shorted MIM capacitor with a monoclinic (P21/c) ZrO<sub>2</sub>(001) dielectric and Ir(110) electrodes, 8 cation planes, film clamped to the polar phase's lattice, twofold axis a along the polar phase's long axis, fcc Ir strained to the film, abrupt single-domain model / r2SCAN+rVV10 (remark: not checked against measurements) / lower principal strain of the electrode to fit the film (positive if tensile): -3.1 % / higher principal strain of the electrode to fit the film (positive if tensile): -1.4 %
a shorted capacitor of wurtzite Al0.67Sc0.33N (0001) between Mo(110) electrodes, 8 cation planes thick, ordered alloy with zigzag chains of the rarer cation, at +2% biaxial strain, bcc Mo strained to fit the film, abrupt single-domain model / r2SCAN+rVV10 (remark: not checked against measurements) / lower principal strain of the electrode to fit the film (positive if tensile): -2.4 % / higher principal strain of the electrode to fit the film (positive if tensile): 5.7 %
a shorted capacitor of wurtzite Zn0.67Mg0.33O (0001) between Hf-ended HfN(111) electrodes, 8 cation planes thick, ordered alloy with zigzag chains of the rarer cation, rock-salt HfN strained to fit the film, single domain / r2SCAN+rVV10 (remark: not checked against measurements) / lower principal strain of the electrode to fit the film (positive if tensile): 1.4 % / higher principal strain of the electrode to fit the film (positive if tensile): 1.5 %
short-circuited Au(110)/Hf<sub>0.5</sub>Zr<sub>0.5</sub>O<sub>2</sub>(001)/Au(110) capacitor with a polar Pca2_1 film, monodomain ordered-alloy ferroelectric 8 cation layers thick, fcc Au constrained to its in-plane lattice, abrupt interfaces, polarization with respect to Fm-3m fluorite / r2SCAN+rVV10 (remark: not checked against measurements) / lower principal strain of the electrode to fit the film (positive if tensile): 4.1 % / higher principal strain of the electrode to fit the film (positive if tensile): 6.0 %
a shorted capacitor of tetragonal (P4mm) PbTiO3 (001) between O-ended IrO2(110) electrodes, 11 cation planes thick, ending in PbO, rutile IrO2 strained to fit the film, single domain / r2SCAN+rVV10 (remark: not checked against measurements) / lower principal strain of the electrode to fit the film (positive if tensile): -3.5 % / higher principal strain of the electrode to fit the film (positive if tensile): -3.5 %
short-circuited MoN(0001)/Zn<sub>0.67</sub>Mg<sub>0.33</sub>O(0001)/MoN(0001) capacitor with a wurtzite film and Mo-terminated electrodes, film of 8 cation planes, ordered alloy, rarer cation arranged in zigzag chains, MoN in the NiAs structure strained in-plane to the film, one polarization domain / r2SCAN+rVV10 (remark: not checked against measurements) / lower principal strain of the electrode to fit the film (positive if tensile): -1.7 % / higher principal strain of the electrode to fit the film (positive if tensile): -1.7 %